Simulation summary

When a sheet of Ga1 In3 S4 (isotropic in-plane strain of -0.5%) is calculated with DFT (r2SCAN) (remark: doubtful), the electron affinity is 4.25 eV.
When a sheet of Bi1 Sb1 Te3 is calculated with DFT-PBEsol, the electron affinity is 4.36 eV.